Simulation summary

## Ni2CuSi in Fm-3m
DFT (r2SCAN) results
average volume per atom: 11 Å^3/atom

## YFe3Si2 in #191
DFT (r2SCAN) results
number of 4d electrons per yttrium atom in filled states: 2.3
band center ε_4d − EF of occupied Y states: -2.51 eV
number of 3d electrons per iron atom in filled states: 6.8
band center ε_3d − EF of occupied Fe states: -2.56 eV
number of 3p electrons per silicon atom in filled states: 3.0
band center ε_3p − EF of occupied Si states: -3.89 eV

## ZrPt3Si2 in #12
DFT (r2SCAN) results
average volume per atom: 16 Å^3/atom

## Nb3AuC in #63
DFT (r2SCAN) results
shear modulus: 63.1 GPa
elastic modulus: 172 GPa
lateral contraction ratio ν: 0.36
ρ_calc: 10.4 g/cm3
K: 208 GPa
universal anisotropy index (5G_V/GR + KV/KR − 6): 0.77

## C10H10N4O6 in #43
r2SCAN+rVV10 results
⟨V_Bader⟩(C): 9.8 Å³
⟨V_Bader⟩(H): 4.5 Å³
⟨V_Bader⟩(O): 15.8 Å³
⟨V_Bader⟩(N): 9.4 Å³

## Ti2RhPd in P4/mmm
DFT (r2SCAN) results
remark: metallic, and in good metals electrons carry most of the heat
bulk/shear modulus ratio: 2.91
longitudinal elastic wave velocity (vl): 5.66 km/s
vt: 2.75 km/s
Debye sound velocity vD: 3.09 km/s
ΘD: 372 K
κ_min: 1.0 W m-1 K-1

## PtCu5Zn6 in #65
DFT (r2SCAN) results
minimum Cu–Zn interatomic distance: 2.52 Å
minimum Pt–Zn interatomic distance: 2.61 Å

## Sc3Mo in #62
DFT (r2SCAN) results
imaginary part of the interband dielectric function at 0.5 eV: 54
imaginary part of the interband dielectric function at 0.75 eV: 44
imaginary part of the interband dielectric function at 1 eV: 43
imaginary part of the interband dielectric function at 1.25 eV: 41
imaginary part of the interband dielectric function at 1.5 eV: 38
imaginary part of the interband dielectric function at 2 eV: 29